LDA on r2SCAN+rVV10 geometries gives a free-standing (111) film of 3 cation layers cut from polar orthorhombic (Pca21) HfO2 (polar axis c, with 4 H2O taken up on each face and 1 × (H⁺ taken off on the positive face and H⁺ added on the negative face) per 45 Å² cell) (remark: not checked against measurements) an E_surf (mean of both faces, relative to the crystal and free H2O at 0 K) of -0.75 J m-2, an excess energy over the bulk monoclinic (P21/c) polymorph and free H2O molecules at 0 K of -303.4 meV per cation, a polymorph energy of the bulk from which the slab was cut, measured from the monoclinic (P21/c) bulk of 48.6 meV per cation and a total adsorption energy E_ads of H2O per cell, referenced to the clean film (negative = exothermic) of -13.130 eV.
r2SCAN+rVV10 predicts that an inhibitor layer of 1-hexyne (bound by BuCCH → C6H9* + ½ H2) on clean copper (111) surface (inhibitor coverage 0.7 nm⁻² (molecules), 1.48 nm² cell) has a van der Waals footprint of the molecules as a fraction of the surface area of 0.23, a diameter of the largest opening between the molecules of 8.6 Å and an average layer height above the surface, taken at the molecules' uppermost atoms of 4.4 Å.
HSE06 on r2SCAN geometries predicts that an In atom (bonded to 5 O; 3.87 Å from the defect) at an O vacancy holding one H (charge +1; as H on metal; the missing O was bonded to 2 In and 1 Ga; nearest metals Ga at 1.9 Å, In at 2.3 Å, In at 2.6 Å, Zn at 2.8 Å and In at 3.1 Å) in amorphous InGaZnO4 (cooled at 270 K/ps) (remark: such values missed their lab check, which had only other elements; a learned potential made the glass) has a ¹¹⁵In quadrupolar coupling constant C_Q of -113 MHz.
RPBE//rev-vdW-DF2 predicts that the CF3 adsorbate on Rh(111) (remark: the same calculation in rev-vdW-DF2 missed its lab check) has a formation energy relative to HF(g), CH4(g) and H2(g) of 2.98 eV.
r2SCAN-D4/SMD//B3LYP-D4 predicts that the SiHF-Si + OH⁻ reaction in water (Si–Si cleavage, (100)-like edge of the H-capped Si10 cage) (3 added explicit waters, c(etchant) = 1 mol/L, along the associative path) (remark: this method missed its lab check; the change with temperature is unreliable; rough, as its top isn't a saddle) has a log10 of the reaction rate per bond in 1/s from the Eyring equation at 80 °C with 1 M etchant of 5.5.
r2SCAN with spin–orbit coupling gives Cu4Si4Y3 (Immm) (r2SCAN-optimized geometry with lattice parameters a < b < c) an areal ballistic conductance for transport normal to the (001) plane of 0.180 ×10¹⁵ S/m², an areal ballistic conductance for transport normal to the (100) plane of 0.298 ×10¹⁵ S/m², an areal ballistic conductance for transport normal to the (010) plane of 0.228 ×10¹⁵ S/m², an areal ballistic conductance for transport normal to the (110) plane of 0.299 ×10¹⁵ S/m², an areal ballistic conductance for transport normal to the (101) plane of 0.292 ×10¹⁵ S/m² and an areal ballistic conductance for transport normal to the (011) plane of 0.230 ×10¹⁵ S/m².
PBE0-D3(BJ) predicts that the gas-phase reaction HfCl4(CO) → HfCl4 + CO has a Hf-L bond length in the reactant (L = leaving ligand, bound through C) of 2.542 Å, a total Wiberg-Mayer bond index to the leaving ligand of 0.30, a compliance-based force constant of the bond that breaks of 40 N/m, a q_Bader(leaving ligand) in the reactant of 0.01 e and an electronic dissociation energy to unrelaxed fragments of 46 kJ/mol.
PBEsol ΔSCF on r2SCAN+rVV10 geometries gives a C atom (in C5H8O2; bonded to 2 C and O) of reacted acetylacetone (enol) (turned into C6H11O2 (with CH3 from the slab, on Si)) on SiO2(101) (α-cristobalite, OSiMe3: 2.4 nm⁻², OH: 2.4 nm⁻²) (θ = 0.61 nm⁻²) (remark: not checked against measurements; one of several forms of this termination; other products may be lower) a ΔBE(C 1s) vs. C bound to O and 2 C in Hacac(g), with bonds of 1.25, 1.43 and 1.50 Å to heavy atoms of -2.15 eV.
r2SCAN gives a single lutetium adatom on the lutetium-terminated (010) face of CrB-structured LuSi (most stable termination, unreconstructed) (remark: not checked against measurements; uses lower magnetic states in which it wasn't relaxed; this ideal face wouldn't be stable in equilibrium) a Vineyard hopping prefactor ν, [001] direction of 2.8 THz and a magnitude of the imaginary frequency at the saddle point, along [001] of 0.7 THz.
rev-vdW-DF2 predicts that HexSH adsorbed on Ru(0001), with a quarter layer of O in hcp hollows (2×2) (molecular adsorbate, areal density 0.99 nm⁻²) (remark: not checked against measurements) has a ΔE_ads (negative means binding) of -1.93 eV.
ωB97M-V//PBE0-D3(BJ) predicts that the gas-phase reaction YCl3(PH3) → YCl3 + PH3 (remark: not checked against measurements) has a bond dissociation enthalpy at 298 K of 78.9 kJ/mol, a G(products) − G(reactants) at 298 K and 1 bar of 41 kJ/mol, a G(products) − G(reactants) at 500 K and 1 bar of 12 kJ/mol and a G(products) − G(reactants) at 700 K and 1 bar of -15 kJ/mol.
B2GP-PLYP-D3(BJ)//ωB97X-D3(BJ) predicts that gas-phase VOF2 fragmenting into VOF and atomic fluorine (remark: not checked against measurements) has a BDE at 0 K of 5.73 eV.
B2GP-PLYP-D3(BJ)//ωB97X-D3(BJ) predicts that the electron-induced heterolytic cleavage ReCl3 → ReCl2⁺ + Cl⁻ in the gas phase (remark: not checked against measurements) has a thermodynamic threshold energy at 0 K of 8.63 eV.
HSE06 (partly with r2SCAN force constants) + T-matrix and Boltzmann transport predicts that a tungsten atom occupying a gallium lattice site in beta-gallium oxide (octahedral Ga site, +3 charge state, free-carrier scattering neglected, defect concentration 1×10²⁰ cm⁻³) (remark: the same calculation in r2SCAN missed its lab check on dopants that give free carriers; the change in the bonds probably reaches beyond the atoms calculated; the longest shear waves are probably too slow) has a mode-averaged phonon scattering rate at 1 THz due solely to defect-induced mass disorder of 0.25 ns⁻¹.
r2SCAN+rVV10 predicts that Sn(NMe2)4 adsorbed on Si(110), with one H on each top Si atom (molecular adsorbate, areal density 0.80 nm⁻²) has a shortest non-bonded adsorbate N to surface H distance of 2.54 Å and a largest C-H bond length change upon adsorption of 0.013 Å.
PBE0-D3(BJ)//ωB97X-D3(BJ) gives the gas-phase dissociative electron attachment e⁻ + AsH2(NEtMe) → AsH(NEtMe) + H⁻ (remark: not checked against measurements) a thermodynamic threshold energy at 0 K of 2.13 eV.